Calculated properties

LaCo2Ga5 in Immm by HSE06 => calculated band-gap energy 0.00 eV
ScZrRuIr in Imm2 by HSE06 => calculated band-gap energy 0.00 eV
NiCu3 in I4/mmm, (100) surface plane, 5.3-Å-thick slab by HSE06 => calculated band-gap energy 0.00 eV; vs measured: bulk Cu0.75Ni0.25 (alloy, Fm-3m): band gap 0 eV (metallic, no gap)
Bi4Sb2Se9 in C2/m by N12-SX => calculated band-gap energy 0.91 eV
La6NbO12 in R-3, (10-11) surface plane, 13.2-Å-thick slab by HSE06 => calculated band-gap energy 0.00 eV
MgPtPd4 in Cmmm, (010) surface, 11.6 Å film by r²SCAN => calculated band-gap energy 0.00 eV
Ti3IrCo2 in P4/mmm by PBEsol+DMFT => calculated band-gap energy 0.00 eV
LiCu3AgZn4 in Imm2 by r²SCAN => calculated band-gap energy 0.00 eV
Ba2SrMg in P4/mmm, (110) surface plane, 15.3-Å-thick slab by r²SCAN => calculated band-gap energy 0.00 eV
AgCdInSe3 in Cm, (010) surface plane, 4.3-Å-thick slab by HSE06 => calculated band-gap energy 2.36 eV
Ti3Zn2Ga in Cmmm by vdW-DF2 => calculated band-gap energy 0.00 eV
Eu2H3Br in P-3m1, (11-20) surface plane, 4.0-Å-thick slab by HSE06 => calculated band-gap energy 2.10 eV